First-principles data

Li2MgI4 (Imma)
functional: HSE06
calculated band-gap energy: 3.3 eV